Q: What does N12 give for RhSn2 (Fm-3m, cubic) (biaxial ε_∥ = -2%, (001) plane)?
A: The near-Fermi-level density of states (DOS, window half-width ≈ 0.2 eV) is 0.372 states/eV per atom, the average Fermi velocity is 8.386 10⁵ m/s, the E_strained − E_unstrained is 7.986 meV per atom and the average of the two in-plane principal stresses (tension taken as positive) is -3.114 GPa.

Q: What does GAM give for Ba3Sc2Cu2O5S2 (I4/mmm) (remark: doubtful: it includes the strain energy of another functional's geometry)?
A: The formation energy per atom is -2.0 eV per atom.

Q: What does GGA-PBEsol give for ordered In1.5Al0.5Se3 (R3, rhombohedral) (biaxial ε_∥ = -1.5%, (0001) plane) (remark: without LO-TO splitting)?
A: The highest optical phonon frequency at Γ is 276 cm^-1.

Q: What does BLYP give for Ge4Si (I4/mmm)?
A: The theoretical band gap E_g is 0.0 eV.
Measurements on Ge0.8Si0.2 (alloy, Fd-3m) find a band gap of 0.86 eV (single crystal).

Q: What does HISS give for Ruddlesden-Popper Sr2TiO4 (I4/mmm, tetragonal) (under +4.5% shear between [100] and [001])?
A: The theoretical smallest valence-to-conduction band gap at the same k-point is 4.364 eV.

Q: What does N12 give for Mg2PAs3 (Cmc21)?
A: The hole effective mass (harmonic mean over directions) is 0.205 m0.

Q: What does SOGGA give for BaCaNb2O6 (Fm-3m, cubic) (at 7.5 GPa)?
A: The lowest zone-center optical phonon frequency (negative if imaginary) is -120.9 cm^-1.

Task: estimate the GGA-PBEsol result for BeCd4Se5 (I-4) (at 2 GPa).
Answer: lowest zone-center optical phonon frequency (negative if imaginary) 48.76 cm^-1